DFT results

r2SCAN+rVV10 predicts that RbNiI3 (P63/mmc) has a frozen-geometry energy gain of ferromagnetic over antiparallel order of -26.2 meV per magnetic atom, a Δ(E_↑↓ − E_↑↑) per 1% increase in cell volume of 2.01 meV per magnetic atom, a volume expansion with ferromagnetically aligned spins relative to antiferromagnetically aligned spins of 0.98 %, a local moment size ratio mFM/m_AFM of 1.01, a fraction of the energy advantage of antiparallel over parallel spins lost on a 1% increase in volume of 7.7 % and an AFM stabilization energy relative to FM order at identical geometry of 26 meV per magnetic atom.
r2SCAN meta-GGA predicts that 1T-VI2 has a frozen-geometry energy gain of ferromagnetic over antiparallel order of -8.9 meV per magnetic atom, a Δ(E_↑↓ − E_↑↑) per 1% increase in cell volume of 0.64 meV per magnetic atom, a local moment size ratio mFM/m_AFM of 1.02, an absolute change in the FM–AFM energy difference for a 1% volume increase of 0.64 meV per magnetic atom and an abs(ΔV/V) required for degeneracy of the parallel and antiparallel spin configurations of 3.5 %.